Computed values

[LAK on r²SCAN geometries] InAs (F-43m) with Te on 3.12% of the As sites (5.6×10²⁰ cm⁻³), periodic array of neutral dopants, at the undoped r2SCAN+rVV10 lattice, no spin-orbit coupling (remark: the same calculation in HSE06 missed its lab check): BM shift (undoped host, RBA, same electron density n) = 1.291 eV, Drude effective mass of the dopant-free host with as many conduction electrons, modelled with rigid bands = 0.251 m_e, bare plasma frequency ωp of the pristine host under rigid-band n-type doping to the same carrier density = 1.75 eV
[TASK on r²SCAN geometries] ZnO (hexagonal, P63mc) with 2.78% Ga occupancy on the Zn site (1.2×10²¹ cm⁻³), non-SOC calculation, ordered array of neutral impurities, host at its undoped r2SCAN lattice constants (remark: the same calculation in HSE06 missed its lab check): BM shift (undoped host, RBA, same electron density n) = 1.281 eV, Drude effective mass of the dopant-free host with as many conduction electrons, modelled with rigid bands = 0.460 m_e, bare plasma frequency ωp of the pristine host under rigid-band n-type doping to the same carrier density = 1.88 eV
[r2SCAN] InAs (F-43m) at a substitutional Zn doping level of 2.8×10²⁰ cm⁻³ (In-site dopant fraction x = 1.56%), neutral dopant repeated periodically, cell clamped at the dopant-free r2SCAN+rVV10 lattice, SO coupling ignored (remark: the same calculation in HSE06 missed its lab check): absorption-edge blueshift = 0.244 eV, optical (conductivity) effective mass of holes = 0.475 m_e, unscreened plasma frequency = 0.898 eV
[HSE06 on r²SCAN geometries] In-doped Ge (Fd-3m, 6.8×10²⁰ cm⁻³, 1.56 at.% substitutional In), non-SOC calculation, ordered array of neutral impurities, host at its undoped r2SCAN lattice constants, conduction band edge defined at L (remark: this method missed its lab check): absorption-edge blueshift for the pristine host with as many holes and a uniform compensating background = 0.588 eV, hole optical effective mass (undoped host, same hole concentration, jellium background) = 0.289 m_e, unscreened free-carrier plasma energy of the dopant-free host under p-type jellium doping to the same carrier concentration = 1.80 eV
[HSE06 on r²SCAN geometries] GaAs (F-43m) with Be on 6.25% of the Ga sites (1.4×10²¹ cm⁻³), periodic array of neutral dopants, at the undoped r2SCAN lattice, no spin-orbit coupling (remark: this method missed its lab check): absorption-edge blueshift = 0.683 eV, optical (conductivity) effective mass of holes = 0.433 m_e, unscreened plasma frequency = 2.09 eV
[HSE06 on r²SCAN geometries] Fd-3m germanium host with thallium impurities at 3.12% occupancy of the Ge site (1.4×10²¹ cm⁻³), non-SOC calculation, ordered array of neutral impurities, host at its undoped r2SCAN lattice constants, conduction band edge defined at L (remark: this method missed its lab check): absorption-edge blueshift for the pristine host with as many holes and a uniform compensating background = 0.869 eV, hole optical effective mass (undoped host, same hole concentration, jellium background) = 0.317 m_e, unscreened free-carrier plasma energy of the dopant-free host under p-type jellium doping to the same carrier concentration = 2.44 eV
[LAK on r²SCAN geometries] InGaZnO4 (space group R3m) doped with 1.4×10²¹ cm⁻³ Al on 11.1% of the Zn sites, non-SOC calculation, crystal with distinct Ga and Zn layers, ordered array of charge-neutral dopants, undoped lattice constants from r2SCAN (remark: the same calculation in HSE06 missed its lab check): BM shift (undoped host, RBA, same electron density n) = 1.323 eV, Drude effective mass of the dopant-free host with as many conduction electrons, modelled with rigid bands = 0.466 m_e, bare plasma frequency ωp of the pristine host under rigid-band n-type doping to the same carrier density = 2.01 eV
[LAK on r²SCAN geometries] Si-doped InP (F-43m, 6.25% of P sites substituted, 1.2×10²¹ cm⁻³), neutral dopant repeated periodically, cell clamped at the dopant-free r2SCAN+rVV10 lattice, SO coupling ignored (remark: the same calculation in HSE06 missed its lab check): increase in the optical gap ΔEg,opt (undoped host, rigid bands, equal hole density) = 0.461 eV, hole optical mass from rigid-band filling of the pure host to the same carrier concentration = 0.575 m_e, unscreened plasma energy of the undoped host in the rigid-band approximation at the same hole concentration = 1.71 eV
[r2SCAN] B-doped Ge (Fd-3m, 3.4×10²⁰ cm⁻³, 0.781 at.% substitutional B), non-SOC calculation, ordered array of neutral impurities, host at its undoped r2SCAN lattice constants, conduction band edge defined at L (remark: the same calculation in HSE06 missed its lab check): increase in the optical gap ΔEg,opt (undoped host, rigid bands, equal hole density) = 0.421 eV, hole optical mass from rigid-band filling of the pure host to the same carrier concentration = 0.267 m_e, unscreened plasma energy of the undoped host in the rigid-band approximation at the same hole concentration = 1.33 eV
[r2SCAN] C2/m β-Ga2O3 with 1.67% Cl substitution on the O sublattice (9.5×10²⁰ dopants/cm³), periodic array of neutral dopants, site beside 3 Ga (1 of them tetrahedral), at the undoped r2SCAN lattice, no spin-orbit coupling (remark: the same calculation in HSE06 missed its lab check): BM shift (undoped host, RBA, same electron density n) = 1.048 eV, Drude effective mass of the dopant-free host with as many conduction electrons, modelled with rigid bands = 0.426 m_e, bare plasma frequency ωp of the pristine host under rigid-band n-type doping to the same carrier density = 1.76 eV
[TASK on r²SCAN geometries] GaAs (F-43m) at a substitutional Sn doping level of 3.4×10²⁰ cm⁻³ (Ga-site dopant fraction x = 1.56%), non-SOC calculation, ordered array of neutral impurities, host at its undoped r2SCAN lattice constants (remark: the same calculation in HSE06 missed its lab check; the sampled k-points may miss some valleys): upward shift of the absorption onset energy (pristine host, same electron density, uniform neutralising background) = 0.584 eV, m*_opt (undoped host + jellium, same electron concentration) = 0.188 m_e, bare plasma energy of the jellium-doped host at the same electron density = 1.59 eV
[r2SCAN] Ge (Fd-3m) with As on 0.463% of the Ge sites (2.0×10²⁰ cm⁻³), periodic array of neutral dopants, at the undoped r2SCAN lattice, no spin-orbit coupling, conduction band edge taken at L (remark: the same calculation in HSE06 missed its lab check; the sampled k-points may miss some valleys): upward shift of the absorption onset energy (pristine host, same electron density, uniform neutralising background) = 0.298 eV, m*_opt (undoped host + jellium, same electron concentration) = 0.135 m_e, bare plasma energy of the jellium-doped host at the same electron density = 1.44 eV
[LAK on r²SCAN geometries] InP (F-43m) at a substitutional Te doping level of 3.1×10²⁰ cm⁻³ (P-site dopant fraction x = 1.56%), neutral dopant repeated periodically, cell clamped at the dopant-free r2SCAN+rVV10 lattice, SO coupling ignored (remark: the same calculation in HSE06 missed its lab check; the sampled k-points may miss some valleys): upward shift of the absorption onset energy (pristine host, same electron density, uniform neutralising background) = 0.806 eV, m*_opt (undoped host + jellium, same electron concentration) = 0.280 m_e, bare plasma energy of the jellium-doped host at the same electron density = 1.23 eV
[LAK on r²SCAN geometries] Ga-doped Ge (Fd-3m, 3.4×10²⁰ cm⁻³, 0.781 at.% substitutional Ga), non-SOC calculation, ordered array of neutral impurities, host at its undoped r2SCAN lattice constants, conduction band edge defined at L (remark: the same calculation in HSE06 missed its lab check): increase in the optical gap ΔEg,opt (undoped host, rigid bands, equal hole density) = 0.406 eV, hole optical mass from rigid-band filling of the pure host to the same carrier concentration = 0.279 m_e, unscreened plasma energy of the undoped host in the rigid-band approximation at the same hole concentration = 1.30 eV
[LAK on r²SCAN geometries] P-doped Ge (Fd-3m, 3.4×10²⁰ cm⁻³, 0.781 at.% substitutional P), non-SOC calculation, ordered array of neutral impurities, host at its undoped r2SCAN lattice constants, conduction band edge defined at L (remark: the same calculation in HSE06 missed its lab check; the sampled k-points may miss some valleys): upward shift of the absorption onset energy (pristine host, same electron density, uniform neutralising background) = 0.256 eV, m*_opt (undoped host + jellium, same electron concentration) = 0.158 m_e, bare plasma energy of the jellium-doped host at the same electron density = 1.73 eV
[TASK on r²SCAN geometries] GaN (hexagonal, P63mc) with 2.78% Sn occupancy on the Ga site (1.2×10²¹ cm⁻³), non-SOC calculation, ordered array of neutral impurities, host at its undoped r2SCAN lattice constants (remark: the same calculation in HSE06 missed its lab check): BM shift (undoped host, RBA, same electron density n) = 1.516 eV, Drude effective mass of the dopant-free host with as many conduction electrons, modelled with rigid bands = 0.445 m_e, bare plasma frequency ωp of the pristine host under rigid-band n-type doping to the same carrier density = 1.95 eV